Computed values

CoP2O6 (C2/c), at 600 K; r2SCAN+U; intragranular κ$_{lat}$ along the b axis (grain size 100 nm) 1.5 W/(m·K); grain-interior phonon thermal conductivity parallel to c at 100 nm grain size 1.3 W/(m·K)
BaAgCuF6 (P312); r2SCAN shifted to the HSE06 gap; refractive index at a wavelength of 589 nm 0.75
Fe2CoNiN (P4/mmm); r2SCAN + SOC; m$_{orb}$(Fe) for M ∥ c 0.044 Bohr magnetons; m$_{orb}$(Ni) for M ∥ c 0.013 Bohr magnetons; orbital contribution to the Fe magnetic moment with spins oriented along the a axis 0.048 Bohr magnetons
cubic Sc$_{2}$GeSe$_{4}$ (Fd-3m, no. 227), H at an interstitial site; DD-RSH-CAM; (+1/−1) CTL above the VBM 0.23 eV; (+1/−1) CTL below the CBM 1.04 eV
tetragonal Ti$_{2}$CrIr$_{2}$PdAl$_{2}$ (P-4m2, no. 115); r2SCAN + SOC; m$_{orb}$(Ti) for M ∥ c -0.014 Bohr magnetons; m$_{orb}$(Cr) for M ∥ c 0.027 Bohr magnetons; m$_{orb}$(Pd) for M ∥ c 0.009 Bohr magnetons; Ti orbital magnetic moment (spin quantization axis along [110]) -0.013 Bohr magnetons; Cr orbital magnetic moment (spin quantization axis along [110]) 0.047 Bohr magnetons; Pd orbital magnetic moment (spin quantization axis along [110]) 0.011 Bohr magnetons
ScZrFeIr (F-43m), 193Ir Mössbauer spectrum; DFT (r2SCAN); ΔE$_{Q}$(Ir) -0.39 mm/s; V$_{zz}$(Ir) -2.50 ×10²¹ V/m²; EFG asymmetry parameter η at the Ir site 0.00
Ta5NbSn2 (P-4m2); DFT (r2SCAN); position of the lowest plasmon resonance 18.71 eV; spectral extent of optical hyperbolicity 0.00 eV
tetragonal Ag$_{2}$MgSnS$_{4}$ (I-4, no. 82), Mn dopant on a Sn site, optimal growth conditions for forming the defect; r2SCAN with HSE06 band edges (remark: further charges may be stable); formation energy (E$_{F}$ = E$_{g}$/2) 1.10 eV